| Crystal | Case | Functional | Remark | Result |
|---|---|---|---|---|
| (101)-oriented α-cristobalite SiO2 with a single-silanol surface concentration of 4.9 × 10¹⁴ cm⁻² | N atom (in C12H34N4Zr; bonded to 2 C and Zr; one of 2 alike) of reacted Zr(NEtMe)4 (turned into C12H34N4Zr (with H2 from the slab, on O)), areal coverage of 0.61 per square nanometer | HSE06 ΔSCF on r2SCAN+rVV10 geometries | not checked against measurements; other products may be lower | ΔBE(N 1s) vs. N bonded to 2 C and Zr in Zr(NEtMe)4(g) 1.02 eV |
| bare β-Si3N4(0001) | N atom (in C4H11NSi; bonded to 2 C and Si, and to Si of the surface) of reacted SiMe3(NMe2) (split into C4H11NSi (on N and Si), H (on N) and CH3 (on Si)), coverage 0.67 per nm² | r2SCAN ΔSCF on r2SCAN+rVV10 geometries | not checked against measurements; the surface is metastable, as it has a lower form; other products may be lower | N 1s binding energy shift vs. N bound to 2 C and Si in gas-phase DMATMS 2.79 eV; N 1s BE shift (initial-state only, vs. N bound to 2 C and Si in TMSDMA gas) 4.26 eV; core-hole screening contribution to the N 1s BE shift with respect to N bonded to 2 C and one Si in the free Me3SiNMe2 molecule -1.47 eV |
| Ru(0001) surface with a 1/4 ML p(2×2) oxygen adlayer in hcp hollow sites | N atom (in C6H18N3Si; bonded to 2 C and Si; one of 3 alike) of reacted SiH(NMe2)3 (split into C6H18N3Si (on O) and H (on Ru)), areal coverage of 0.99 per square nanometer | PBEsol ΔSCF on r2SCAN+rVV10 geometries | not checked against measurements; other products may be lower; the hole is probably overscreened in this small cell | N 1s core-level shift relative to N bonded to 2 C and Si in gas-phase SiH(NMe2)3, with the work function of the adsorbate-free surface added 0.39 eV |